Simulation summary

| compound | case | theory | remark | result |
|---|---|---|---|---|
| gaseous Ru(chd)(CO)2 | name: dicarbonyl(1,3-cyclohexadiene)ruthenium | G0W0@ωB97X-D3(BJ)//ωB97X-D3(BJ) | not checked against measurements | ionisation energy of occupied level 7, counted from the highest, degenerate levels grouped 12.0 eV; ionisation energy of occupied level 8, counted from the highest, degenerate levels grouped 12.8 eV; ionisation energy of occupied level 9, counted from the highest, degenerate levels grouped 14.0 eV; ionisation energy of occupied level 10, counted from the highest, degenerate levels grouped 14.5 eV; ionisation energy of occupied level 11, counted from the highest, degenerate levels grouped 15.1 eV; ionisation energy of occupied level 12, counted from the highest, degenerate levels grouped 15.4 eV |
| gaseous Ir(allyl)(CO)3 | name: (allyl)tricarbonyliridium | G0W0@ωB97X-D3(BJ)//ωB97X-D3(BJ) | not checked against measurements | ionisation energy of occupied level 7, counted from the highest, degenerate levels grouped 13.3 eV; ionisation energy of occupied level 8, counted from the highest, degenerate levels grouped 14.3 eV; ionisation energy of occupied level 9, counted from the highest, degenerate levels grouped 14.9 eV; ionisation energy of occupied level 10, counted from the highest, degenerate levels grouped 15.7 eV; ionisation energy of occupied level 11, counted from the highest, degenerate levels grouped 15.9 eV; ionisation energy of occupied level 12, counted from the highest, degenerate levels grouped 16.1 eV |
| gaseous Ta(iPr)F4 | name: tetrafluoro(isopropyl)tantalum | G0W0@ωB97X-D3(BJ)//ωB97X-D3(BJ) | not checked against measurements | ionisation energy of occupied level 7, counted from the highest, degenerate levels grouped 15.1 eV; ionisation energy of occupied level 8, counted from the highest, degenerate levels grouped 15.6 eV; ionisation energy of occupied level 9, counted from the highest, degenerate levels grouped 15.8 eV; ionisation energy of occupied level 10, counted from the highest, degenerate levels grouped 15.9 eV; ionisation energy of occupied level 11, counted from the highest, degenerate levels grouped 16.4 eV; ionisation energy of occupied level 12, counted from the highest, degenerate levels grouped 16.6 eV |
| gaseous YPhCl2 | name: dichloro(phenyl)yttrium | G0W0@ωB97X-D3(BJ)//ωB97X-D3(BJ) | not checked against measurements | ionisation energy of occupied level 7, counted from the highest, degenerate levels grouped 12.3 eV; ionisation energy of occupied level 8, counted from the highest, degenerate levels grouped 12.7 eV; ionisation energy of occupied level 9, counted from the highest, degenerate levels grouped 13.0 eV; ionisation energy of occupied level 10, counted from the highest, degenerate levels grouped 13.8 eV; ionisation energy of occupied level 11, counted from the highest, degenerate levels grouped 14.9 eV; ionisation energy of occupied level 12, counted from the highest, degenerate levels grouped 15.3 eV |
| gaseous OCH2CF3 | name: 2,2,2-trifluoroethoxyl radical | G0W0@ωB97X-D3(BJ)//ωB97X-D3(BJ) | not checked against measurements | ionisation energy of occupied level 7, counted from the highest, degenerate levels grouped 16.0 eV; ionisation energy of occupied level 8, counted from the highest, degenerate levels grouped 16.4 eV; ionisation energy of occupied level 9, counted from the highest, degenerate levels grouped 16.8 eV; ionisation energy of occupied level 10, counted from the highest, degenerate levels grouped 16.8 eV; ionisation energy of occupied level 11, counted from the highest, degenerate levels grouped 17.2 eV; ionisation energy of occupied level 12, counted from the highest, degenerate levels grouped 17.3 eV |
| gaseous CoO(OH)2 | name: dihydroxooxocobalt | G0W0@ωB97X-D3(BJ)//ωB97X-D3(BJ) | not checked against measurements | ionisation energy of occupied level 7, counted from the highest, degenerate levels grouped 12.5 eV; ionisation energy of occupied level 8, counted from the highest, degenerate levels grouped 12.5 eV; ionisation energy of occupied level 9, counted from the highest, degenerate levels grouped 12.6 eV; ionisation energy of occupied level 10, counted from the highest, degenerate levels grouped 13.0 eV; ionisation energy of occupied level 11, counted from the highest, degenerate levels grouped 13.5 eV; ionisation energy of occupied level 12, counted from the highest, degenerate levels grouped 14.0 eV |
| gaseous BMe2(CH2tBu) | name: dimethyl(neopentyl)borane | G0W0@ωB97X-D3(BJ)//ωB97X-D3(BJ) | - | ionisation energy of occupied level 7, counted from the highest, degenerate levels grouped 13.8 eV; ionisation energy of occupied level 8, counted from the highest, degenerate levels grouped 14.2 eV; ionisation energy of occupied level 9, counted from the highest, degenerate levels grouped 14.5 eV; ionisation energy of occupied level 10, counted from the highest, degenerate levels grouped 14.9 eV; ionisation energy of occupied level 11, counted from the highest, degenerate levels grouped 15.4 eV; ionisation energy of occupied level 12, counted from the highest, degenerate levels grouped 15.6 eV |
| gaseous PHCl | name: chlorohydridophosphorus | G0W0@ωB97X-D3(BJ)//ωB97X-D3(BJ) | not checked against measurements | ionisation energy of occupied level 7, counted from the highest, degenerate levels grouped 14.7 eV; ionisation energy of occupied level 8, counted from the highest, degenerate levels grouped 19.4 eV; ionisation energy of occupied level 9, counted from the highest, degenerate levels grouped 20.2 eV; ionisation energy of occupied level 10, counted from the highest, degenerate levels grouped 26.2 eV |